Calculated properties

When Fe₂Rh₄GaAl (space group #123) is calculated with DFT-r2SCAN, the 3d orbital population per Fe atom (occupied states) is 6.4, the occupied Fe 3d band centre relative to EF is -4.39 eV, the 4d orbital population per Rh atom (occupied states) is 8.4, the occupied Rh 4d band centre relative to EF is -3.47 eV, the 4s orbital population per Ga atom (occupied states) is 1.2 and the occupied Ga 4s band centre relative to EF is -8.01 eV.

When Hf2Rh5Al (space group Pbam) is calculated with DFT-r2SCAN, the shortest Rh–Al distance is 2.56 angstrom and the shortest Hf–Rh distance is 2.70 angstrom.